DFT results

## CrRu3 (P6_3/mmc, No. 194), (10-10) facet
r2SCAN meta-GGA results
specific surface energy: 2.69 J m⁻²

## NiAs-type BaO (P63/mmc), (10-11) surface
r2SCAN meta-GGA results
remark: perhaps lowered by a distortion
specific surface energy: 0.55 J m⁻²

## La7Sc8ThO24 (P-1), (10-1) surface
r2SCAN meta-GGA results
specific surface energy: 1.22 J m⁻²

## Zr2W3Re (Pmma), (112) surface
r2SCAN meta-GGA results
specific surface energy: 3.19 J m⁻²